Computed values

crystal; symmetry; case; method; ⁶⁷Zn electric quadrupole coupling e²qQ/h [MHz]; spin density integrated over the atom's Voronoi cell [electrons]
wurtzite zinc oxide; P63mc; Li_Zn-Cu_Zn pair, charge -1, spin 1/2, about Cs symmetry, nucleus: Zn with 4 O at 1.94 to 1.99 Å, 3.13 Å from the atom with the most spin, mean of 2 alike; PBEsol on HSE06 geometries; -7.11; 0.005